G0W0 with the Bethe-Salpeter equation (from r2SCAN) gives KBC2O6 (C2, No. 5) a lowest direct exciton energy (G0W0+BSE) of 6.27 eV and a calculated excitonic binding energy entering the optical bandgap of 3.77 eV. G0W0 with the Bethe-Salpeter equation (from r2SCAN) predicts that B3P3N8 (Cc, No. 9) has a lowest direct exciton energy (G0W0+BSE) of 5.34 eV and a calculated excitonic binding energy entering the optical bandgap of 0.45 eV. G0W0 with the Bethe-Salpeter equation (from r2SCAN) predicts that KNbO2 (P63/mmc) has a lowest direct exciton energy (G0W0+BSE) of 2.12 eV and a calculated excitonic binding energy entering the optical bandgap of 0.16 eV. G0W0 with the Wannier-Mott model (from r2SCAN) gives BaGe2As2 (P42mc, No. 105) (remark: with the binding by the Wannier-Mott model) a lowest direct exciton energy (G0W0+BSE) of 1.06 eV. G0W0 with the Wannier-Mott model (from r2SCAN) gives LiInSe2 (R-3m) a lowest direct exciton energy (G0W0+BSE) of 2.21 eV. G0W0 with the Bethe-Salpeter equation (from r2SCAN) gives cristobalite-type BPO4 a lowest direct exciton energy (G0W0+BSE) of 10.38 eV and a calculated excitonic binding energy entering the optical bandgap of 1.25 eV. G0W0 with the Bethe-Salpeter equation (from r2SCAN) predicts that NbAlMg2O6 (R3, No. 146) has a lowest direct exciton energy (G0W0+BSE) of 4.72 eV and a calculated excitonic binding energy entering the optical bandgap of 1.49 eV. G0W0 with the Bethe-Salpeter equation (from r2SCAN) predicts that Li2GeS3 (Cmc21, No. 36) has a lowest direct exciton energy (G0W0+BSE) of 3.80 eV and a calculated excitonic binding energy entering the optical bandgap of 0.77 eV. G0W0 with the Bethe-Salpeter equation (from r2SCAN) gives Al5In4Be4LiSi6N20 (Pc, No. 7) a lowest direct exciton energy (G0W0+BSE) of 4.88 eV and a calculated excitonic binding energy entering the optical bandgap of 0.24 eV. G0W0 with the Bethe-Salpeter equation (from r2SCAN) gives Nb2HgSrO7 (Imma, No. 74) a lowest direct exciton energy (G0W0+BSE) of 3.85 eV and a calculated excitonic binding energy entering the optical bandgap of 0.59 eV. G0W0 with the Wannier-Mott model (from r2SCAN) predicts that BaSi2As2 (P42mc, No. 105) (remark: with the binding by the Wannier-Mott model) has a lowest direct exciton energy (G0W0+BSE) of 1.12 eV. G0W0 with the Bethe-Salpeter equation (from r2SCAN) gives BeB2O4 (Pc) a lowest direct exciton energy (G0W0+BSE) of 10.88 eV and a calculated excitonic binding energy entering the optical bandgap of 1.11 eV.